Ga3 In1 P1 Sb3 [Amm2] by HSE06 hybrid DFT → threshold energy for strong absorption (10 per micrometer) 1.915 eV, reflectivity at 589 nm 39.51 %, refractive index at a wavelength of 589 nm 4.226, refractive index at a wavelength of 193 nm 1.127, optical extinction coefficient at a wavelength of 193 nm 2.621
Hg2 Po1 Te1 [P4/mmm] by HSE06 hybrid DFT → volume per atom 29.2 A^3/atom
Co1 Fe1 Ta1 Ti1 [F-43m] by MACE-MPA-0 (machine-learned potential) (remark: without LO-TO splitting) → highest optical phonon frequency at Γ 234 1/cm
Ag1 Al2 Cu2 Ni3 [R3m] by r2SCAN meta-GGA → volume per atom 12.3 A^3/atom
Au1 S3 Sn1 Y1 [Cmcm], under biaxial strain of -0.75% in the (001) plane by r2SCAN meta-GGA → length of lattice vector a 4.018 Å, lattice constant b 14.04 Å, c 10.23 Å, theoretical density 5.760 g cm⁻³, average distance from each atom to its closest neighbor 2.518 Å, minimum first-shell coordination distance d<sub>min</sub> of Au 2.334 Å
Al3 As6 B1 Ga2 [Cm], under biaxial strain of +2.4% in the (010) plane by GFN1-xTB (tight binding) → energy relative to the unstrained structure 9.855 meV per atom, avg. in-plane stress (+ = tension) 3.117 GPa
Cu3 Pt1 [Pm-3m], uniaxial strain ε = +1.5% along [110] by r2SCAN meta-GGA → electronic DOS in a window of about ±0.2 eV centered on the Fermi energy 0.421 states/eV per atom, energy relative to the unstrained structure 1.285 meV per atom, uniaxial stress σ (positive in tension) 2.243 GPa
As1 Ga1 In1 P1 [Cm] by r2SCAN meta-GGA → calculated minimum direct energy gap 0.542 eV